First-principles data

optB88-vdW gives SnSi7 (Cm) a calculated band gap of 0.49 eV.
HSE06 predicts that Ruddlesden-Popper dibarium stannate has a calculated band gap of 4.34 eV.
HSE06 gives Bi2In4Sr (No. 12) (keeping the BaIn4Bi2 lattice) a calculated band gap of 0.00 eV.
HSE06 gives In2Al2PAsSb2 (No. 42) (uniaxial [100] strain of +1%) a calculated band gap of 0.93 eV.
r²SCAN predicts that Pb3GeS3Se (No. 47) (keeping the SnPb3S3Se lattice) has a calculated band gap of 0.35 eV.
r²SCAN gives InPdO2 (No. 194) a calculated band gap of 0.00 eV.
WC predicts that BaIn2 (Imma) (-0.75% biaxial strain in the (001) plane) has a calculated band gap of 0.00 eV.
vdW-DF-cx gives AlCoIrZr (No. 216) (ε_biax = +2.4% in the (001) plane, all other strains zero) a calculated band gap of 0.00 eV.
HSE06 gives AgW5 (No. 65) (under biaxial strain of -2% in the (001) plane) a calculated band gap of 0.00 eV.
HSE12s gives Sr2STe (No. 160) (keeping the Ba2STe lattice) a calculated band gap of 2.35 eV.
Experiment gives CuGaS2 (I-42d) a band gap of 2.4 eV. TASK gives chalcopyrite copper thiogallate (No. 122) a calculated band gap of 1.85 eV.
HSE06 predicts that Pt2ScYMg (No. 119) (under biaxial strain of +1% in the (001) plane) has a calculated band gap of 0.00 eV.